Simulation summary

When monoclinic Ni3CuGe4 (Pm) is calculated with r2SCAN+rVV10, the average volume per atom is 13.6 A^3/atom.